Simulation summary

Q: What does LAK ΔSCF on r2SCAN geometries give for an added Al atom (bonded to 3 O at 1.83 to 1.92 Å and 1 Ti at 2.88 Å; 2.8 Å into the orthorhombic Hf0.5Zr0.5O2 from the electrode's outer plane that the polarization points towards) at Al on Zr's site (2.8 Å into the orthorhombic Hf0.5Zr0.5O2 from the electrode's outer plane that the polarization points towards) in a stack of TiN(111)/o-Hf<sub>0.5</sub>Zr<sub>0.5</sub>O<sub>2</sub>/TiN(111) capacitor (remark: atoms' shifts narrowly missed their lab check; one small model of the interface; the stack's own moments are left out; the oxide's binding energies are probably too high)?
A: The Fermi-level-referenced Al 2p binding energy (calibrated with one measured line) is 74.51 eV.

Task: estimate the PBEsol ΔSCF on r2SCAN geometries result for an Al atom (bonded to 1 F at 1.71 Å and 3 O at 1.75 to 1.79 Å; bonded to the added F; 3.5 Å into the amorphous Al2O3 from the electrode's outer plane) at interstitial F (2.0 Å into the amorphous Al2O3 from the electrode's outer plane) in a stack of amorphous Al2O3 between TaN(001) electrodes with 4.8 more O per nm² (remark: atoms' shifts narrowly missed their lab check; one small model of the interface; the stack has a lower, rebuilt form; the oxide's binding energies are probably too high).
Answer: Fermi-level-referenced Al 2p binding energy (calibrated with one measured line) 75.95 eV

Task: estimate the LAK ΔSCF on r2SCAN geometries result for an Al atom (bonded to 1 H at 1.78 Å, 1 O at 1.97 Å and 4 Ti at 2.74 to 2.88 Å; bonded to the added H; in the electrode's outer plane) at interstitial H (0.9 Å outside the electrode's outer plane) in a stack of amorphous HfO<sub>2</sub> sandwiched between Ti<sub>3</sub>AlC(001) electrodes (remark: atoms' shifts narrowly missed their lab check; one small model of the interface; the stack's own moments are left out).
Answer: Fermi-level-referenced Al 2p binding energy (calibrated with one measured line) 72.83 eV